Calculated properties

- bare silicon (001) surface with a 2×1 reconstruction, band of the rock of SiH2 bonded to Cl and Si (mixed with the motion of the slab's own bonds; one mode per cell) at the reacting site after the step SiH3Cl(g) → SiH2Cl* + H* (at the two atoms of one dimer (bare Si and bare Si)), 2.4 nm² surface cell: GGA-PBEsol (remark: not checked against measurements; the product may have lower forms) IR band intensity per simulation cell (electric field along the surface normal) 1.4 km/mol